DFT results

We ran r2SCAN+rVV10 on the band of the bend of CH bonded to two C (mixed with the skeletal bend at C bonded to two C and Si; the 6th highest in wavenumber of 7 such; one mode per cell) at the reacting site after the step O-H* + SiPh(OMe)3 → O-SiPh(OMe)2* + MeOH on α-cristobalite SiO2(101) with 4.9 single silanols per nm² (1.6 nm² cell) (remark: such values missed their lab check in r2SCAN+rVV10; the product may have lower forms) and found that its ν̃_harm is 758 cm^-1.
When a gain peak (mostly the antisymmetric B-H stretch of BH2 bonded to Ge and Si) in the infrared difference spectrum (after less before, reacting groups only, field normal to the surface, 20 cm-1 line width) of the step BH3(g) + H* → BH2* + H2(g) (at a surface Ge atom next to Si) on hydrogen-covered 2×1 silicon (001) surface (2.4 nm² cell) is calculated with r2SCAN+rVV10 (remark: the product may have lower forms), the ν̃_harm is 2661 cm^-1.